At the WC level, GaAlSb2 (P3m1) (+1% uniaxial strain along [0001]) shows an elastic strain energy of 0.842 meV per atom and a uniaxial stress (tension positive) of 1.006 GPa. According to DFT (r2SCAN), NbN (niobium mononitride) (I4_1md) (-1.2% biaxial strain in the (001) plane) has an elastic strain energy of 8.411 meV per atom and a half-trace of the in-plane stress tensor (compression negative) of -10.23 GPa. According to DFT (PBEsol), Ga3AlN4 (P3m1) (-1.2% biaxial strain in the (0001) plane) has an elastic strain energy of 4.575 meV per atom and a half-trace of the in-plane stress tensor (compression negative) of -5.452 GPa. At the r²SCAN+D3(BJ)+SOC level, Ag2HgGeTe4 (I-4) (-1.5% biaxial strain in the (001) plane) shows an elastic strain energy of 1.713 meV per atom and a half-trace of the in-plane stress tensor (compression negative) of -0.589 GPa. According to MACE-MPA-0 (machine-learned potential), ordered Si0.5Sn0.5 (Imm2) (-3% uniaxial strain along [001]) has an elastic strain energy of 3.336 meV per atom and a uniaxial stress (tension positive) of -1.188 GPa. At the DFT-LDA level, WMoS3Se (P3m1) (+2.4% uniaxial strain along [0001]) shows an elastic strain energy of 1.082 meV per atom and a uniaxial stress (tension positive) of 1.030 GPa. At the MACE-MPA-0 (machine-learned potential) level, SrMg2Sn2 (I4/mmm) (+2.4% uniaxial strain along [110], other dimensions held) shows an elastic strain energy of 2.717 meV per atom and a uniaxial stress (tension positive) of 1.220 GPa. At the AM05 level, ScNbO4 (Cmc21) (+1.6% biaxial strain in the (001) plane) shows an elastic strain energy of 5.762 meV per atom and a half-trace of the in-plane stress tensor (compression negative) of 4.446 GPa.